Task: estimate the HSE06-D3(BJ)//r2SCAN+rVV10 with a CCSD(T) cluster correction result for the etch step (*O)2GeF2 + H2O(g) → (*O)GeF2(OH) + *OH (H2O breaking the Ge-O back bond; once the site has reacted with 1 HF; Ge in place of the reacting Si atom) on (101) surface of α-cristobalite SiO2 with a single-silanol density of 4.9 nm⁻² (1.63 nm² surface cell) (remark: r2SCAN+rVV10 missed its lab check on barriers).
Answer: barrier height ΔE‡ above the adsorbed pre-reaction complex 0.76 eV, transition-state energy minus the sum of the isolated reactant energies 0.41 eV, ΔE‡_rev 0.32 eV and effective barrier (largest energy rise from an earlier to a later state along the pathway) 0.76 eV

Task: estimate the HSE06-D3(BJ)//r2SCAN+rVV10 result for the etch step (*Si)3SiBr + HBr(g) → (*Si)2SiBr2 + *SiH (HBr breaking the Si-Si back bond) on Br-terminated Si(111) with one Br per top-layer Si atom (1.15 nm² surface cell) (remark: r2SCAN+rVV10 missed its lab check on barriers; a lower path may exist).
Answer: barrier height measured from the adsorbed state 3.91 eV, relative energy of the transition state, with the separated reactants as zero 3.69 eV, backward reaction barrier 1.46 eV and overall activation energy, taken as the largest climb from any state to a later one 3.91 eV